Computed values

According to r²SCAN+rVV10, Au(111) on RuO2(101) (rutile structure) has a work of separation of 1.08 J/m², a work of adhesion (at most twice the metal's surface energy) of 1.08 J/m², a contact angle of 97 degrees and a spacing of 2.09 Å.

According to r²SCAN+rVV10, a BaO (100) (Fm3̄m)/AlInAs₂ (001) (P4̄m2) [zincblende (100)] junction has a work of separation of 0.81 J/m², a shortest distance across of 2.10 Å and an interface dipole of -2.20 eV.

At the r²SCAN+rVV10 level, a Sm (0001) (P6₃/mmc)/ZnTe (110) (F4̄3m) junction (remark: this method failed a lab check: work of separation) shows a work of separation of 1.75 J/m².

According to r²SCAN+rVV10 with HSE06 band edges, the Mo₀.₅W₀.₅Te₂/InSe vdW heterojunction has an electron barrier from the lower sheet into the upper of 0.390 eV.

According to r²SCAN with hybrid band edges, the GaN–a-Tb₀.₈Mg₀.₂O₁.₄ interface (remark: a learned potential made the glass; 4f levels left out) has a hole barrier of 1.146 eV.

At the r²SCAN with hybrid band edges level, amorphous Hf0.7Ga0.3O1.85 on Ga2AsP (remark: a learned potential made the glass; this method failed its lab check) shows an electron barrier of 1.272 eV and a hole barrier of 2.881 eV.

According to r²SCAN+rVV10, Zr(0001) on SrF2(110) (fluorite structure) (remark: this method failed a lab check: a work of adhesion's change between two substrates) has a work of separation of 0.84 J/m², a work of adhesion (at most twice the metal's surface energy) of 0.84 J/m² and a contact angle of 125 degrees.

At the DFT-r2SCAN level, Si in place of Ga at the interface of TiN(111) on GaN(10-10) (3.03×10¹⁴ per cm²) (remark: another sort of site lies lower; a lone dopant may differ; an idealized interface; this method failed its lab check on Si and Ge) shows an electron barrier of 0.40 eV and a hole barrier of 1.95 eV.

At the r²SCAN+rVV10 level, I-42d CuGaSe2(110) on Pa-3 MgTe2(110) shows a work of separation of 0.49 J/m², a shortest distance across of 2.62 Å and an interface dipole of 0.18 eV.

According to r²SCAN+rVV10, Ni(111) on BeAl2O4(100) (olivine structure) (remark: this method failed a lab check: a work of adhesion's change between two substrates) has a work of separation of 1.83 J/m², a work of adhesion (at most twice the metal's surface energy) of 1.83 J/m² and a contact angle of 105 degrees.

According to r²SCAN with HSE06 band edges, 6H-SiC (0001̄) covered by Ru₂Si (remark: this method failed its lab check) has an electron barrier of 1.06 eV and a hole barrier of 1.85 eV.

According to r²SCAN+rVV10, a Ru₅Si₃ (010) (Pbam)/CoPt (001) (P4/mmm) junction has a work of separation of 4.42 J/m², a shortest distance across of 2.27 Å and a contact potential of 0.14 eV.